Computed values

According to r2SCAN+rVV10, Cd<sub>4</sub>MnS<sub>5</sub> (R3m, rhombohedral) has a hull distance of 13 meV per atom, a cohesive energy (E<sub>coh</sub>) of 3.25 eV atom⁻¹ and a ρ of 4.55 g/cm^3.